Calculated properties

crystal  space group  system  functional  remark  result
Zn6Pt3Ba2  P31m  neutral H_i, 33-atom supercell  GGA-PBEsol  -  density of states within about 0.4 eV of the Fermi energy 0.367 states/eV per atom
NbW2MoS8  Pmm2  neutral Nb interstitial, 24-atom cell  MS-B86bl  doubtful: the cells may differ in a second way, such as a distortion that only some of them made, so their differences needn't come from the stated change  density of states within about 0.4 eV of the Fermi energy 0.257 states/eV per atom
SnTiZr2Te8  P2/m  -  r²SCAN  -  density of states within about 0.4 eV of the Fermi energy 0.376 states/eV per atom
Ag5F6  C2/m  -  SOGGA  -  density of states within about 0.4 eV of the Fermi energy 0.472 states/eV per atom
WMo2La3N6  C2/m  -  r²SCAN  -  density of states within about 0.4 eV of the Fermi energy 0.323 states/eV per atom; G_Hill 119.5 GPa; Young's modulus (Voigt–Reuss–Hill average) 296.8 GPa; mixing energy relative to LaMoN2 and LaWN2 in the P4/mmm structure -4.798 meV per atom; Hill-averaged Poisson ratio 0.242; longitudinal acoustic velocity (polycrystalline average) 6.461 km s⁻¹
Cu2PtRh  Cm  Au_Pt, on 1 of 9 sublattice sites  GGA-PBEsol  -  density of states within about 0.4 eV of the Fermi energy 0.966 states/eV per atom
SnTi2  P63/mmc  Fe_Sn, on 1 of 12 sublattice sites  SG4  -  density of states within about 0.4 eV of the Fermi energy 1.054 states/eV per atom
RuB2  Pmmn  V substituting for Ru, 1 in 8  rev-vdW-DF2  -  density of states within about 0.4 eV of the Fermi energy 0.208 states/eV per atom